Crystal, Space group, Functional, Result
CuZn₂AlTe₄, "I4̄, tetragonal", HSE06, calculated least direct gap 2.04 eV
RbWTe₃, "P6₃/mmc, hexagonal", r2SCAN, density 6.31 g/cm³; energy above competing phases 176 meV/atom; cohesive energy 3.43 eV/atom; states at Fermi level 0.57 per eV per atom